{"compound": "AgAuZn2", "space_group": "P4/mmm", "method": "r²SCAN", "shear modulus of elasticity [GPa]": 24, "modulus of elasticity [GPa]": 67}